InPaO3 (space group R3m), no spin by r²SCAN → density 7.86 g/cc, crystal binding energy relative to isolated atoms 6.30 eV atom⁻¹
Ti2Ru3O10 (space group Cmmm), (100) surface, slab: large by BEEF-vdW, on RPBE's structures → O adsorption energy (BEEF-vdW) 2.65 eV, adsorption energy ΔE_ads of OOH calculated with the BEEF-vdW functional 4.02 eV, oxygen adsorption energy minus OOH adsorption energy calculated with the BEEF-vdW functional -1.37 eV
Ca5Ir2ICl (space group R3m) by r²SCAN → ΔE_f -0.79 eV atom⁻¹
Ba4Zn4Ge19 (space group I-42m), (1 1 2) surface plane by r²SCAN → surface formation energy 0.78 J/m²
Na2SnO3 (space group C2/c) by r²SCAN → shear modulus G 62 GPa, Young's modulus (Y) 152 GPa
BaLuAgTe3 (space group Cmcm), neutral vacant Te site (VTe), Te-rich by r2SCAN+rVV10 → formation enthalpy 2.35 eV
Y3NiBi3 (space group I-4m2) by r²SCAN → K_0 66 GPa
SrCo7Si3 (space group P4/nmm) by r²SCAN → density 6.31 g/cc, energy relative to the most stable decomposition products 3 meV/atom, crystal binding energy relative to isolated atoms 4.74 eV atom⁻¹, Fermi-level density of states 0.36 per eV per atom
BaPd2Si2 (space group P4/mmm), (110) surface by r²SCAN → WF 3.08 eV
Sc2TeO6 (space group P321) by r²SCAN → density 4.88 g/cc, energy relative to the most stable decomposition products -77 meV/atom, crystal binding energy relative to isolated atoms 5.74 eV atom⁻¹
Ac2ZnO4 (space group Pnma) by HSE06 → calculated VBM–CBM gap 3.85 eV
ordered In0.5Ga0.5As (space group Pna21) by r²SCAN → average volume per atom 25.4 Å3/atom
LiTaO2 (space group P63/mmc), (0001) surface by r²SCAN → surface formation energy 1.14 J/m²
Nb6AlPb (space group P4/nmm) by r²SCAN → total magnetic moment per atom 0.00 μ_B/atom
CsTi4Mo6In4 (space group P4/mmm) by PBEsol → density 6.96 g/cc, energy relative to the most stable decomposition products 117 meV/atom, Fermi-level density of states 0.65 per eV per atom
VZn2Ga (space group P4/mmm) by r²SCAN → density 7.50 g/cc, crystal binding energy relative to isolated atoms 2.78 eV atom⁻¹, Fermi-level density of states 0.238 per eV per atom